compound	case	method	remark	binding energy E_b of the chlorine 2p3/2 level with respect to the vacuum level of the surface without adsorbates (calibrated to one measured line) [eV]
amorphous HfO2 with 6.7 F per nm²	Cl atom (bonded to Cl) of intact adsorbed Cl2, coverage 0.84 per nm²	r2SCAN ΔSCF on r2SCAN+rVV10 geometries	its lab check passed, but had no case like this; one small patch, and a learned potential made the glass; the surface is metastable, as it has a lower form; less sure, as electrons probably drifted into a level that the hole pulls down	206.48